Computed values

r2SCAN meta-GGA run on GaLiNiSr [#160] finished: density of states N(E) averaged over approximately EF ± 0.2 eV = 0.636 states/eV per atom, mean Fermi velocity ⟨vF⟩ = 4.156 10⁵ m/s
r2SCAN+rVV10 run on RhIr [#59] finished: density of states N(E) averaged over approximately EF ± 0.2 eV = 1.038 states/eV per atom, Drude plasma energy ħω_p averaged over directions = 8.929 eV, product of resistivity and electron mean free path, averaged over directions = 4.294 10⁻¹⁶ Ω m²
r2SCAN meta-GGA run on CuCaSiGe2 [#107] finished: density of states N(E) averaged over approximately EF ± 0.2 eV = 0.192 states/eV per atom, Drude plasma energy ħω_p averaged over directions = 5.545 eV, basal-plane Drude plasma energy ħω_p = 6.564 eV, intraband plasma energy for polarisation parallel to the c axis = 2.468 eV, product of resistivity and electron mean free path, averaged over directions = 19.65 10⁻¹⁶ Ω m², product of resistivity and electron mean free path in the ab plane = 14.67 10⁻¹⁶ Ω m²
optB88-vdW run on AlTi2C [#160] finished: density of states N(E) averaged over approximately EF ± 0.2 eV = 0.362 states/eV per atom, mean Fermi velocity ⟨vF⟩ = 3.982 10⁵ m/s
r2SCAN+SOC run on MoNb5 [#65], -3.6% [010] uniaxial strain finished: density of states N(E) averaged over approximately EF ± 0.2 eV = 1.155 states/eV per atom
OFR2 run on HfZr3C4 [Pm-3m] finished: density of states N(E) averaged over approximately EF ± 0.2 eV = 0.137 states/eV per atom
LAK run on Ga3NiSc3Si2 [#189] finished: density of states N(E) averaged over approximately EF ± 0.2 eV = 0.415 states/eV per atom
r2SCAN meta-GGA run on AlTa2 [#139] finished: density of states N(E) averaged over approximately EF ± 0.2 eV = 0.877 states/eV per atom, mean Fermi velocity ⟨vF⟩ = 3.302 10⁵ m/s
DFT (PBEsol) run on CdZnZrLu [#139] finished: density of states N(E) averaged over approximately EF ± 0.2 eV = 0.945 states/eV per atom, GH = 26.52 GPa, Hill Young's modulus EH = 72.38 GPa, C11 = 144.1 GPa, C12 = 37.81 GPa, C13 = 85.30 GPa
r2SCAN+D3(BJ)-ATM run on 2H-tantalum disulfide [#194], -1.5% [11-20] uniaxial strain finished: density of states N(E) averaged over approximately EF ± 0.2 eV = 0.747 states/eV per atom, strain energy = 2.585 meV atom⁻¹, applied uniaxial stress (σ > 0 for tension) = -2.924 GPa
HSE06 hybrid DFT run on CaCuPN [P4/nmm] finished: density of states N(E) averaged over approximately EF ± 0.2 eV = 0.161 states/eV per atom
HSE06 hybrid DFT run on AlCoPtTi [#216] (remark: not the ground state) finished: density of states N(E) averaged over approximately EF ± 0.2 eV = 0.074 states/eV per atom, degree of spin polarisation around EF = 98.98 %, GH = 97.92 GPa, Hill Young's modulus EH = 249.8 GPa, C11 = 262.4 GPa, C12 = 147.1 GPa
DFT (PBEsol) run on W2ZrTiN4 [#38] finished: density of states N(E) averaged over approximately EF ± 0.2 eV = 0.179 states/eV per atom, GH = 226.1 GPa, Hill Young's modulus EH = 551.8 GPa, ν (Hill average) = 0.220, longitudinal acoustic velocity (polycrystalline average) = 7.459 km s⁻¹, transverse sound velocity vt of the polycrystalline aggregate = 4.467 km s⁻¹
BEEF-vdW run on NiCu2 [#63] finished: density of states N(E) averaged over approximately EF ± 0.2 eV = 0.483 states/eV per atom
DFT-LDA run on molybdenum diphosphide [#12] finished: density of states N(E) averaged over approximately EF ± 0.2 eV = 0.217 states/eV per atom
r2SCAN meta-GGA run on SnMo3 [#123] finished: density of states N(E) averaged over approximately EF ± 0.2 eV = 0.954 states/eV per atom, mean Fermi velocity ⟨vF⟩ = 4.049 10⁵ m/s, Drude plasma energy ħω_p averaged over directions = 5.802 eV, basal-plane Drude plasma energy ħω_p = 5.709 eV, intraband plasma energy for polarisation parallel to the c axis = 5.985 eV, product of resistivity and electron mean free path, averaged over directions = 7.524 10⁻¹⁶ Ω m²
DFT-LDA run on Pb3Sn5Si2 [#8] finished: density of states N(E) averaged over approximately EF ± 0.2 eV = 0.149 states/eV per atom
TASK run on Ca2N2S [C2/c] finished: density of states N(E) averaged over approximately EF ± 0.2 eV = 0.463 states/eV per atom
HSE06 hybrid DFT run on IrAg2CuAl4 [P3m1], -0.8% uniaxial strain along [11-20] finished: density of states N(E) averaged over approximately EF ± 0.2 eV = 0.185 states/eV per atom, strain energy = 0.463 meV atom⁻¹, applied uniaxial stress (σ > 0 for tension) = -1.080 GPa
HSE06 hybrid DFT run on Ca2Au2PBi [#156], at 4 gigapascals finished: density of states N(E) averaged over approximately EF ± 0.2 eV = 0.049 states/eV per atom
DFT (PBEsol) run on MoTaAsP [#44], keeping the TaNbAsP lattice finished: density of states N(E) averaged over approximately EF ± 0.2 eV = 0.404 states/eV per atom, mean Fermi velocity ⟨vF⟩ = 4.575 10⁵ m/s, product of resistivity and electron mean free path, averaged over directions = 16.34 10⁻¹⁶ Ω m²
PBEsol+SOC run on RhCo4 [#87], +2% (001) biaxial strain finished: density of states N(E) averaged over approximately EF ± 0.2 eV = 1.287 states/eV per atom, highest spin magnetic moment among all atomic sites = 1.755 μB, max. abs. orbital moment on a single atom = 0.079 μB
r2SCAN meta-GGA run on ordered Ta0.25Nb0.75 [#63] finished: density of states N(E) averaged over approximately EF ± 0.2 eV = 1.426 states/eV per atom
DFT (PBEsol) run on PtBaTe [#109] finished: density of states N(E) averaged over approximately EF ± 0.2 eV = 0.084 states/eV per atom, GH = 24.59 GPa, Hill Young's modulus EH = 65.91 GPa, C11 = 104.4 GPa, C12 = 35.19 GPa, C13 = 54.38 GPa
DFT (PBEsol) run on Ti2N2Se [#164], keeping the Zr2N2Se lattice finished: density of states N(E) averaged over approximately EF ± 0.2 eV = 0.263 states/eV per atom
HSEsol run on AgInCu [#11] finished: density of states N(E) averaged over approximately EF ± 0.2 eV = 0.215 states/eV per atom
DFT (PBEsol) run on YMg2Si2 [#123], +1.6% (001) biaxial strain finished: density of states N(E) averaged over approximately EF ± 0.2 eV = 0.347 states/eV per atom, strain energy = 4.984 meV atom⁻¹, direction-averaged in-plane stress σip (positive for tension) = 2.449 GPa
r2SCAN meta-GGA run on LaTiN2 [P4/mmm], on the lattice of LaMoN2 finished: density of states N(E) averaged over approximately EF ± 0.2 eV = 0.369 states/eV per atom, mean Fermi velocity ⟨vF⟩ = 3.338 10⁵ m/s, Drude plasma energy ħω_p averaged over directions = 3.105 eV, basal-plane Drude plasma energy ħω_p = 2.122 eV, intraband plasma energy for polarisation parallel to the c axis = 4.463 eV, product of resistivity and electron mean free path, averaged over directions = 22.15 10⁻¹⁶ Ω m²
HISS+SOC run on Sn2Ni3Cu3 [#69], +3% biaxial strain in (100), no Poisson relaxation (remark: doubtful: it relaxed to a cell whose proportions differ from the given one's by over 8%) finished: density of states N(E) averaged over approximately EF ± 0.2 eV = 0.352 states/eV per atom, strain energy = 21.02 meV atom⁻¹, direction-averaged in-plane stress σip (positive for tension) = 7.732 GPa
AM05 run on CuPt2LaSi2 [#164] finished: density of states N(E) averaged over approximately EF ± 0.2 eV = 0.542 states/eV per atom
DFT (PBEsol) run on Cu5Au3 [#65], +2.4% (001) biaxial strain finished: density of states N(E) averaged over approximately EF ± 0.2 eV = 0.258 states/eV per atom, strain energy = 5.686 meV atom⁻¹, direction-averaged in-plane stress σip (positive for tension) = 2.440 GPa
SCAN run on Ti3TaSi2 [Cmmm] finished: density of states N(E) averaged over approximately EF ± 0.2 eV = 0.743 states/eV per atom